Simulation summary

We ran r²SCAN on BaIrPdO6 (barium iridium palladium oxide) (P312, #149) (-2.4% biaxial strain in the (0001) plane) (remark: without LO-TO splitting) and found that its highest optical phonon frequency at Γ is 704 cm⁻¹.